{"formula": "V₈Ru(101) slab", "sg": "I4/mmm", "case": "5.6 Å film", "xc": "r2SCAN+SOC", "work function [eV]": 3.83}